Simulation summary

1. *(CH3)2NNH2 → *CH3N(CH2)NH2 + *H on CH3*-precovered Ru(0001), 5.9 CH3* nm⁻², supercell area of 1.02 nm²: rev-vdW-DF2 C-H distance in the transition state (breaking bond) 1.38 Å, magnitude of the transition state's imaginary frequency (rigid slab) 777 cm-1, net Bader charge on the adsorbate in the transition state 0.03 e, zero-point correction to the forward barrier -0.12 eV